First-principles data

1. MnB2 in P6/mmm, +0.8% biaxial strain in the (0001) plane: PBE calculated energy gap 0.0 eV [experimental value: unstrained MnB2 (P6/mmm): band gap = 0 eV (a metal, no gap)]